Task: estimate the r²SCAN (CP2K, on a learned potential's structure) result for a Σ5(310) grain boundary in Mo with C in hole 2, in a 3-fold cell.
Answer: specific resistance 0.8568 fΩ m²

Task: estimate the PET-MAD (a learned potential) result for B hopping along CH2(for O)-Si⁴⁺-O at a thick rough Si(001)/SiO2 interface, model C (around 15: Si-O-Si 134° and 142°) with charge +1.
Answer: energy change in the hop 0.428 eV and migration barrier 3.12 eV

Task: estimate the PET-MAD (a learned potential) result for an elementary diffusion step of Ge along Si(IV)–O–Si(IV) unit no. 27 (bridging angle 131°) in the amorphous SiO<sub>2</sub> network (model G) subjected to +4.5% strain.
Answer: energy change in the hop 0.0372 eV and migration barrier 0.298 eV

Q: What does PET-MAD (a learned potential) give for Si migration along the Si⁰-Si²⁺-O path at the Si(110)/SiO<sub>2</sub> interface (model D, entry 25, Si-Si bond length 2.35 Å, Si-O-Si bond angle 134°)?
A: The formation energy relative to the atom in crystalline Si is 2.56 eV and the migration barrier is 1.28 eV.

Q: What does r²SCAN (our DFT code, relaxing) give for a (10-11) grain boundary in Ru with C in hole 2?
A: The segregation energy per defect is -0.655 eV, the boundary energy is -0.205 J/m², the excess volume is 0.481 Å and the specific resistance is 0.7442 fΩ m².

Q: What does PET-MAD (a learned potential) give for a Σ3 (110) twist boundary in molybdenum with interstitial oxygen at position 1?
A: The segregation energy per defect is -1.91 eV, the boundary energy is -0.798 J/m² and the excess volume is 0.291 Å.

Q: What does LDA (SIESTA, unrelaxed, minimal basis) give for a (10-11) grain boundary in Ru with O in hole 2?
A: The specific resistance is 0.455 fΩ m².

Q: What does PET-MAD (a learned potential) give for the Σ9(221) Rh GB interstitially co-doped with Cl (position 1) and S (position 2)?
A: The segregation energy per defect is -1.77 eV and the excess volume is 1.64 Å.